P on the Hf site in baddeleyite-type hafnium oxide (net spin 0 μB at charge +1 and 1 μB at charge 0, in a metastable form at charge +1) was studied in HISS (remark: one charge is never the lowest (negative U)), where its generalized coordinate change ΔQ, charge states +1/0 equals 6.72 amu^½ Å and its largest shift in atomic position between the relaxed +1 and 0 charge states equals 0.84 Å.
Y on the Si site in alpha-quartz silica [P3_221, No. 154] (net spin 2 μB at charge +1 and 1 μB at charge 0) was studied in r2SCAN (remark: it has rearranged away from the named sites; the same atoms are lower as another defect), where its generalized coordinate change ΔQ, charge states +1/0 equals 6.44 amu^½ Å and its largest shift in atomic position between the relaxed +1 and 0 charge states equals 0.50 Å.
Bi on the Si site in beta-silicon nitride (net spin 0 μB at charge +1 and 1 μB at charge 0) was studied in HSE06 (remark: one charge is never the lowest (negative U)), where its generalized coordinate change ΔQ, charge states +1/0 equals 1.28 amu^½ Å and its largest shift in atomic position between the relaxed +1 and 0 charge states equals 0.13 Å.
Re on the Si site in 4H-silicon carbide (on the quasi-cubic site of Si, net spin 2 μB at charge +1 and 1 μB at charge 0) was studied in HSE06, where its generalized coordinate change ΔQ, charge states +1/0 equals 1.37 amu^½ Å and its largest shift in atomic position between the relaxed +1 and 0 charge states equals 0.09 Å.